Computed values

[DFT (r2SCAN)] wurtzite GaP (10-10) surface, 10.0 Å film: mean distance to the nearest neighbour = 2.312 Å, distance between the film's outermost nuclei = 8.165 Å, shortest distance between two atoms = 2.245 Å
[PBE+D3(BJ)] Sb₂Cl₃I₃ [P31m, no. 157], 2D sheet, 1 layer: mean distance to the nearest neighbour = 2.818 Å, height between the outermost atoms = 3.307 Å, lattice constant a = 7.168 Å
[DFT (PBEsol)] HfTi₂ (100) surface [C2/m, no. 12], 4.8 Å film: mean distance to the nearest neighbour = 2.659 Å, distance between the film's outermost nuclei = 2.583 Å, shortest distance between two atoms = 2.593 Å
[DFT (PBEsol)] TiNbO₄ (100) surface [I-4m2, no. 119], 5.9 Å film: mean distance to the nearest neighbour = 1.898 Å, distance between the film's outermost nuclei = 4.527 Å, shortest distance between two atoms = 1.791 Å
[DFT (PBE)] TiO₂(B) [C2/m, no. 12], (001) surface, 19.0 Å film: mean distance to the nearest neighbour = 1.866 Å, distance between the film's outermost nuclei = 17.37 Å, shortest distance between two atoms = 1.774 Å
[DFT (PBE)] FeSbO₄ (110) surface [I4₁md, no. 109], 4.7 Å film: mean distance to the nearest neighbour = 1.919 Å, distance between the film's outermost nuclei = 4.382 Å, shortest distance between two atoms = 1.882 Å
[DFT-LDA] TiCu [P4/mmm], (110) surface, 5.6 Å film: mean distance to the nearest neighbour = 2.558 Å, distance between the film's outermost nuclei = 3.708 Å, shortest distance between two atoms = 2.514 Å
[DFT (PBE)] FePtNi [P3m1], (11-20) surface, 6.7 Å film: mean distance to the nearest neighbour = 2.464 Å, distance between the film's outermost nuclei = 5.366 Å, shortest distance between two atoms = 2.378 Å
[DFT (PBEsol)] ZrSiO₄, (001)-cut slab, about 13 Å thick, with S for the outermost O: mean distance to the nearest neighbour = 1.798 Å, height between the outermost atoms = 13.61 Å, distance from a replaced site to the nearest atom of the rest of the film = 2.109 Å
[DFT (PBEsol)] antifluorite K₂PtCl₆ (110) surface, 3.4 Å film: mean distance to the nearest neighbour = 2.498 Å, distance between the film's outermost nuclei = 3.287 Å, shortest distance between two atoms = 2.322 Å
[rev-vdW-DF2] Si₃C₅ [Cm, no. 8], 2D sheet, 2 layers: mean distance to the nearest neighbour = 1.591 Å, height between the outermost atoms = 9.116 Å, mean spacing of the layers = 5.921 Å
[DFT (PBE)] PdNiGe [Amm2], (010) surface, 22.2 Å film: mean distance to the nearest neighbour = 2.411 Å, distance between the film's outermost nuclei = 20.86 Å, shortest distance between two atoms = 2.323 Å